DFT results

perovskite CaTiO3 with 2 K for Ca and 1 O vacancy in 8 formula units, lowest arrangement found, stress-free, space group Pm, pseudocubic axes a ≤ b ≤ c by LDA (remark: not checked against measurements; the perovskite cell's tilts and polarity may come from its cation order) -> mean octahedron–anion–octahedron bond angle 158.7 degrees